DFT results

An O atom (bonded to 2 In and 1 Zn at 1.89 to 2.06 Å) (the lower in coupling of 2 such) in amorphous InGaZnO$_{4}$ generated with a cooling rate of 3 K/ps (sample 3, generated by quenching, no defect introduced) was studied in HSE06 on r²SCAN geometries (remark: such values missed their lab check; a learned potential made the glass), where its quadrupole coupling C_Q of ¹⁷O equals 4.82 MHz.